amorphous SiO2 with 2.1 OSiMe3 and 2.1 OH per nm², C atom (in CH2O2; bonded to H and 2 O, and to C of the surface) of reacted HCOOH (turned into C2H5O2 (with CH3 from the slab, on Si)), coverage 0.69 per nm²
functional: PBEsol ΔSCF on r2SCAN+rVV10 geometries
remark: its lab check passed, but had no case like this; one small patch, and a learned potential made the glass; the surface is metastable, as it has a lower form; other products may be lower
C 1s core-electron binding energy (CEBE) from the adsorbate-free substrate's vacuum level on a scale anchored to one measured line: 292.56 eV

bare (0001)-oriented ruthenium surface, C atom (in C8H20N2Si; bonded to 3 H and C; one of 4 alike) of reacted SiH2(NEt2)2 (split into C8H20N2Si (on Ru) and 2 × H (on Ru)), adsorbate coverage of 0.63 per nm²
functional: RPBE ΔSCF on r2SCAN+rVV10 geometries
remark: its lab check passed, but had no case like this; other products may be lower; a charge-transfer final state, so the main line may lie higher
carbon 1s electron binding energy below the Fermi level after calibration against a single experimental peak: 284.99 eV